PET-OMat-S (machine-learned potential) gives HgSc₂Se₄ [P4̄2m, No. 111] an atomic volume of 31 Å³ per atom.